Calculated properties

Q: What does r²SCAN, against HSE06's band edges give for a Na interstitial defect in cubic spinel O4SiZn2?
A: The donor CTL below the CB minimum is 1.90 eV, the acceptor level above the VBM is 4.08 eV and the energy separation between the deepest defect level and the nearest band edge is 1.90 eV.

Task: estimate the G0W0 with spin-orbit coupling result for GaHfSe3 (R-3).
Answer: calculated energy gap 1.27 eV

Task: estimate the r2SCAN result for Al3Ru4 (R-3).
Answer: E_form -0.57 eV atom⁻¹

Task: estimate the HSE06 result for BaO4Tm2 (P-6) (remark: 4f levels left out).
Answer: calculated energy gap 4.01 eV

Task: estimate the r2SCAN result for AgAlTa (Cmme).
Answer: mean atomic volume 16.8 Å³/atom

Task: estimate the r²SCAN with independent particles and HSE06's gap result for CaGe2O5 (Pbam) (gap: HSE06, wavelength: 589, thickness: 500).
Answer: polarization anisotropy of the absorption onset 0.12 eV, optical absorption coefficient α at 589 nm 0.00 per μm, photovoltaic efficiency limit for an absorber thickness of 500 nm 0.0 %, independent-particle electronic dielectric constant 3.44 and V-number 50.5

Task: estimate the r2SCAN result for Cr2N8TeTi6 (Cmmm).
Answer: density 5.09 g/cm3, decomposition energy ΔEd (compound minus competing phases) 160 meV/atom, crystal binding energy relative to isolated atoms 5.87 eV atom⁻¹ and DOS at EF 0.40 per eV per atom

Task: estimate the HSE06 result for AgF6H4Mg2N (I-42m).
Answer: mean atomic volume 9.2 Å³/atom